r2SCAN meta-GGA run on AgAuGa intermetallic (space group #187) finished: ρλ along the worst axis = 13.0 ×10⁻¹⁶ Ω m²
HSE06 hybrid DFT run on potassium americium oxide (K6AmO6) (space group #148) finished: calculated minimum direct band gap = 2.21 eV
HSE06 hybrid DFT run on NaHoP2O7 (space group #14) (remark: 4f levels left out) finished: calculated minimum direct band gap = 7.33 eV
r2SCAN meta-GGA run on iron platinum oxide (FePt3O8) (space group #186) finished: elastic shear modulus = 63.0 GPa, Young's modulus (Y) = 162 GPa, ν = 0.29, calculated density = 9.09 g/cm3, B = 114 GPa, universal elastic anisotropy (AU) = 0.69
r2SCAN+U run on Ac2MoSbO8 (space group #2) finished: DOS effective mass md* of the conduction band = 6.5 m0, NC (300 K) = 4.2e+20 cm⁻³, energy offset of the next same-spin conduction band = 0.07 eV, effective mass of holes = 9.0 m0, effective hole mass for density of states calculations = 10 m0, valence-band effective DOS at 300 K = 8.5e+20 cm⁻³
r2SCAN+rVV10 run on BaZrSe3 (space group Pnma) finished: effective mass of electrons = 0.73 m0
HSE06 hybrid DFT run on LiAcO(TeO3) (space group P21/m) finished: calculated minimum direct band gap = 4.12 eV, calculated band-gap energy (incl. SOC) = 4.04 eV, calculated min. direct gap (incl. SOC) = 4.10 eV
r2SCAN meta-GGA run on Mg2Ir5InSi2 (space group P4/mbm) finished: In quadrupolar coupling magnitude = 44.5 MHz, highest In NQR frequency = 7.42 MHz, EFG Vzz (Si) = -2.63 ×10²¹ V/m², (Vxx − Vyy)/Vzz at the Si site = 0.64